Computed values

Task: estimate the DFT-PBEsol result for Heusler InPd2Sc (Fm-3m, #225).
Answer: elastic constant C44 69.51 GPa, Poisson's ratio (Hill average) 0.360, longitudinal speed of sound in a polycrystal 4.612 km/s, transverse speed of sound in a polycrystal 2.158 km/s and elastic Debye temperature 280.9 K